F-modified (100) Si (2×1 reconstruction, starting termination of one H per dimer atom, 3.4 F-for-H substitutions per nm²), recoil ejection of F from the surface, kick along the outward normal to the F atom, which has 1 F-Si bond to the surface and is outermost, 1.18 nm² cell at 0 K by PBEsol on r2SCAN geometries (remark: the same calculation in r2SCAN missed its lab check on differences between elements' cohesive energies) -> energy to remove a neutral F atom to infinity without relaxation 6.17 eV